Computed values

Formula & System & Theory & Remark & Highest occupied level of the slab's upper half (relative to vacuum) [eV] & Lowest unoccupied level of the slab's upper half (relative to vacuum) [eV] \\
\hline
otherwise clean (10-10) surface of β-Si$_3$N$_4$ at an adsorbed HCl coverage of 6.8 nm⁻² & 1.32 nm² supercell & HSE06//r²SCAN+rVV10 & a rebuilt layer, which a real surface needn't reach & -7.01 & -1.41 \\
AlN(10-10), with one NH2 on each top Al and one H on each top N, after replacing 4.3 NH2 per nm² by F & 0.93 nm² supercell & HSE06//r²SCAN+rVV10 & - & -7.09 & -1.91 \\
rearranged bare (010)-oriented beta-Ga$_2$O$_3$ surface that has adsorbed 7.3 × 10¹⁴ HBr molecules/cm² & 1.37 nm² supercell & r²SCAN+rVV10 & a rebuilt layer, which a real surface needn't reach & -7.47 & -4.49 \\
hydroxylated α-Al2O3(0001), with 15.3 bridging OH per nm² & 1.37 nm² cell & HSE06//r²SCAN+rVV10 & - & -6.50 & -0.63 \\
initially clean m-HfO$_2$(-111) with substitutional S_O at an areal density of 1.5 nm⁻² & 1.31 nm² supercell & HSE06//r²SCAN+rVV10 & - & -7.77 & -2.48 \\
clean rutile TiO$_2$(110) surface after O → 2 Cl exchange at 0.9 O sites per nm² & 1.15 nm² supercell & r²SCAN+rVV10 & a rebuilt layer, which a real surface needn't reach; sensitive to the slab's thickness & -8.13 & -5.62 \\
surface-fluorinated rutile-type SnO$_2$(110) with initial F densities of 4.7 nm⁻² (terminal) and 4.7 nm⁻² (bridging), after HF adsorption to 0.8 nm⁻² & 1.29 nm² supercell & r²SCAN+rVV10 & sensitive to the slab's thickness & -9.95 & -7.78 \\
restructured a-InGaZnO$_4$ with OH groups after adsorption of 5.2 HF molecules per nm² & 1.16 nm² supercell & HSE06//r²SCAN+rVV10 & a rebuilt layer, which a real surface needn't reach; one patch of a glass that a learned potential made & -8.10 & -3.87 \\
initially clean m-ZrO$_2$(-111) with substitutional S_O at an areal density of 3.0 nm⁻² & 1.33 nm² supercell & r²SCAN+rVV10 & - & -6.32 & -3.75 \\
wurtzite-type ZnO(0001) after fluorination to 5.6 bridge-bonded F nm⁻² and subsequent adsorption of 7.4 HF nm⁻² & 1.08 nm² supercell & r²SCAN+rVV10 & a rebuilt layer, which a real surface needn't reach; the polar slab has an unscreened field & -6.54 & -4.79 \\
Si(100)-(2×1) slab with one H per dimer atom, after 0.8 HF molecules per nm² are adsorbed & 1.18 nm² supercell & r²SCAN+rVV10 & a rebuilt layer, which a real surface needn't reach; this method missed its lab check on level shifts & -5.38 & -3.92 \\